Simulation summary

- wurtzite Al0.75Sc0.25N with 2.08% B on the cation sublattice, fully relaxed, single Al35Sc12BN48 SQS, single domain: DFT-HSE06 (remark: not checked against measurements) piezoelectric constant e33 2.29 C/m², piezoelectric constant e31 -0.71 C/m², piezoelectric constant e15 -0.23 C/m², piezoelectric constant e31,f of a clamped film -1.94 C/m²
- intermediate in the aqueous cleavage of the Si-C bond of Si(OH)3-CH2SiH3 (a cluster model of SiC or SiCO) by HF, 2 further explicit waters, etchant at 1 mol/L, dissociative path; at this point: with the bond broken and nothing in its place: ωB97M-V/SMD//B3LYP-D4 intrinsic atomic orbital charge on the central Si 1.89 e, intrinsic atomic orbital charge on the leaving C -0.89 e
- Ta-doped nonpolar orthorhombic HfO2 (Pbcn) with 12.5% Ta and 3.12% compensating vacancies, both as fractions of the cation sites, unstressed, disorder represented by a single Hf27Ta4O64 quasirandom cell: DFT (LDA) (remark: not checked against measurements) shortest edge of the pseudocubic cell 4.853 Å, middle edge of the pseudocubic cell 5.139 Å, longest edge of the pseudocubic cell 5.649 Å
- Ti at the Σ7 (321)[-111] symmetric tilt grain boundary in bcc Mo, substituting for Mo, 5.38 solute atoms per nm²: LAK + Landauer transport (remark: the same calculation in r2SCAN missed its lab check on pure metals' clean boundaries; the solute hardly binds there; the solute's site lies off the boundary plane; the solute changed the boundary's structure; may not be converged) specific resistance added to the clean boundary's 0.154 fΩ m², specific resistance 0.956 fΩ m², mean electron reflection probability 52.3 %, Landauer conductance per area 0.5473 ×10¹⁵ S/m²
- bare (100) face of TiN, WCl5 adsorbed on a full inhibitor layer of aniline (bound by aniline → C6H6N* + ½ H2; 4.5 per nm²), less one molecule per cell,, 1.78 nm² supercell: r²SCAN+rVV10 (remark: the adsorbed precursor is ionized, so this holds only at about one per cell) shortest distance from the molecule's Cl to an inhibitor's H 2.80 Å, height of the precursor's W above the undisturbed layer's top heavy atom 1.7 Å, net Bader charge of the adsorbed molecule -0.57 e
- Al5W [P6_322], native Al interstitial: PBEsol + transition-state theory with r²SCAN vibrations (remark: the same calculation in r2SCAN missed its lab check on diffusion in compounds) log10 of the defect's own diffusion coefficient in cm²/s at 300 °C (along c) -3.5
- a-SiO2 slab with 4.1 surface OH per nm², reaction O-[C4H12NSi]* + Ru(EtCp)(dmpd) → O-Ru(EtCp)* + [C4H12NSi]dmpd (Ru(EtCp)(dmpd) = (2,4-dimethylpentadienyl)(ethylcyclopentadienyl)ruthenium) at a full inhibitor layer of bis(dimethylamino)dimethylsilane (bound by SiMe2(NMe2)2 + H* → SiC4H12N* + C2H7N; 2.1 per nm²), less one molecule per cell,, cell footprint 1.45 nm², gas pressure set to 10 Pa: transition-state theory on r²SCAN+rVV10 (remark: not checked against measurements; from a constrained structure, not a true saddle; one patch of a glass that a learned potential made; the reference layer relaxed to a lower form; the slab has a lower form; with estimated vibrations) log10 of the prefactor of the reaction from the adsorbed state in s⁻¹ (250 °C) 13.4, log10 of the rate constant of the reaction from the adsorbed state in s⁻¹ (250 °C) -21.6
- two H sitting in one O vacancy of amorphous In-Ga-Zn oxide having In:Ga:Zn = 1:1:4: DD-PBE0 (remark: a learned potential made the glass; not checked against measurements) standard deviation over sites of the lowest single-hop barrier (charge 0, from two H on metals to one H on metal and a hydroxyl) 0.18 eV, standard deviation over sites of the lowest single-hop barrier (charge 0, H moves among the metals) 0.47 eV